r2SCAN+rVV10 shifted to the HSE06 gap predicts that PuAgCs2Cl6 [Fm-3m] has a νd of 40.
r2SCAN+rVV10 shifted to the HSE06 gap gives C8H5NO2 [P-1] a νd of 6.8.
r2SCAN shifted to the HSE06 gap gives CdLiF4 [P-1] a νd of 4.3.
r2SCAN+rVV10 shifted to the HSE06 gap predicts that C8H8O4F2 [P-1] has a νd of 9.0.
r2SCAN+rVV10 shifted to the HSE06 gap gives C10H10O3 [P-1] a νd of 7.6.
r2SCAN+rVV10 shifted to the HSE06 gap predicts that C14H12B2O4 [P21/c] has a νd of 8.6.
r2SCAN+rVV10 shifted to the HSE06 gap predicts that (HCl)(Cl2) [P-1] has a νd of 27.
r2SCAN+rVV10 shifted to the HSE06 gap predicts that C26H28O4 [P-1] has a νd of 9.7.
r2SCAN+rVV10 shifted to the HSE06 gap gives C10H16N4O8P2 [P-1] a νd of 6.7.
r2SCAN+rVV10 shifted to the HSE06 gap predicts that C21H15BrO [Cc] has a νd of 5.4.
r2SCAN+rVV10 shifted to the HSE06 gap gives C8H14Cl2N10 [P-1] a νd of 5.1.
r2SCAN shifted to the HSE06 gap predicts that Fr2PdF5 [P4/mmm] has a νd of 4.3.